DFT results

1. tungsten molybdenum silicide WMoSi4 (P4/mmm): DFT (r2SCAN) ΔEf -0.39 eV atom⁻¹
2. PdCu2AsSe4 (I-4): DFT (r2SCAN) ΔEf -0.13 eV atom⁻¹
3. magnesium aluminum bromide MgAl2Br8 (C2/c): r²SCAN+rVV10 ΔEf -1.38 eV atom⁻¹
4. Mg-Ir-Zn compound MgIrZn2 (I4/mmm): DFT (r2SCAN) ΔEf -0.34 eV atom⁻¹
5. Mg-Ni-Sn compound Mg4Ni3Sn8 (P-4m2): DFT (r2SCAN) ΔEf -0.09 eV atom⁻¹
6. cadmium gold gallium telluride Cd2AuGaTe4 (I-42m): r²SCAN+rVV10 ΔEf -0.36 eV atom⁻¹
7. elpasolite MoNaCs2Cl6: r²SCAN+U+rVV10 ΔEf -1.95 eV atom⁻¹
8. Sr-Ir-In compound Sr8Ir2In (C2/m): DFT (r2SCAN) ΔEf -0.20 eV atom⁻¹
9. gold tin antimonide Au3Sn3Sb (P21/m): DFT (r2SCAN) ΔEf -0.02 eV atom⁻¹
10. Hf-Mn-Co compound Hf8MnCo2 (C2/m): DFT (r2SCAN) ΔEf -0.06 eV atom⁻¹
11. K2Se2S (Cmc21): r²SCAN+rVV10 ΔEf -0.93 eV atom⁻¹
12. zinc manganese telluride Zn2MnTe3 (Cc): r²SCAN+rVV10 ΔEf -0.53 eV atom⁻¹
13. calcium magnesium platinum germanide CaMgPt2Ge2 (P-3m1): DFT (r2SCAN) ΔEf -0.83 eV atom⁻¹
14. NaSbCl2F4 (P42/m): DFT (r2SCAN) ΔEf -2.21 eV atom⁻¹
15. Mg-Rh-Ga compound Mg3Rh2Ga3 (Cmcm): DFT (r2SCAN) ΔEf -0.47 eV atom⁻¹
16. NaCrW2O8 (P2/c): r²SCAN+U ΔEf -2.28 eV atom⁻¹
17. Ba-Sr-Ag-Au compound BaSrAgAu (Amm2): DFT (r2SCAN) ΔEf -0.53 eV atom⁻¹
18. BaAg2SiSeS3 (Cm): DFT (r2SCAN) ΔEf -1.03 eV atom⁻¹
19. Hf-Ni-Pd compound Hf4NiPd (P4/mcc): DFT (r2SCAN) ΔEf -0.39 eV atom⁻¹
20. Sc3Ag2Al (P4/mmm): DFT (r2SCAN) ΔEf -0.34 eV atom⁻¹
21. Ti-V-Ru compound Ti5VRu4 (P4/mmm): DFT (r2SCAN) ΔEf -0.69 eV atom⁻¹
22. manganese cobalt silicide Mn3CoSi4 (R3): DFT (r2SCAN) ΔEf -0.34 eV atom⁻¹
23. C7H6Cl2OS (P212121): r²SCAN+rVV10 ΔEf -0.14 eV atom⁻¹
24. nickel manganese iron telluride NiMnFeTe3 (P21/m): r²SCAN+rVV10 ΔEf -0.27 eV atom⁻¹